First-principles data

cubic Au-In compound AuIn₂ in Fm-3m, gold-site arsenic, 1 of 8 replaced by HSE (remark: doubtful) => energy of substitution 1.00 eV
hexagonal YFe₆Si₆ (yttrium iron silicide) in P6/mmm, silicon-site tin (site 2 of 3), 1 of 18 replaced by PET-OMat-S (machine-learned potential) => energy of substitution 1.54 eV
trigonal Au-Cu-Sn compound Au₃CuSn₄ in P-3m1, tin-site indium (site 1 of 4), 1 of 24 replaced by LDA (remark: doubtful: it includes the strain energy of another functional's geometry) => energy of substitution -0.08 eV
Ba5V5O14 in P-3m1, Ta substituting for V (site 2 of 3), 1 in 5 by GGA-PBEsol => energy of substitution 0.08 eV
trigonal W₃MoS₇Te in P3m1, tellurium-site bismuth, 1 of 4 replaced by mBEEF (remark: doubtful: it includes the strain energy of another functional's geometry) => energy of substitution 1.43 eV
stannite Cu₂ZnGeTe₄, copper-site iridium, 1 of 8 replaced by SevenNet-0+D3(BJ) (machine-learned potential) => energy of substitution 0.48 eV
orthorhombic Pb₄SnS₃Se₂ in Imm2, lead-site bismuth (site 4 of 4), 1 of 12 replaced by PET-OMat-S (machine-learned potential) => energy of substitution 0.69 eV
trigonal VSn₃S₄Te₄ in P3m1, sulfur-site phosphorus (site 4 of 4), 1 of 12 replaced by rVV10 (remark: doubtful: the cells may differ in a second way, such as a distortion that only some of them made, so their differences needn't come from the stated change) => energy of substitution 1.58 eV
cubic Zr-V-Mo compound ZrV₄Mo in F-43m, vanadium-site tantalum, 1 of 16 replaced by MACE-MPA-0 (machine-learned potential) => energy of substitution 0.30 eV
tetragonal MgLa₂Ir₃Ge₄ (magnesium lanthanum iridium germanide) in P-4m2, magnesium-site cadmium, 1 of 4 replaced by HSE => energy of substitution 0.57 eV
tetragonal In₈N₃As₅ in I-4m2, arsenic-site germanium (site 1 of 2), 1 of 10 replaced by GGA-PBEsol => energy of substitution 0.87 eV
gamma′-trinickel aluminide, nickel-site lead, 1 of 24 replaced by LDA (remark: doubtful: it includes the strain energy of another functional's geometry) => energy of substitution 1.67 eV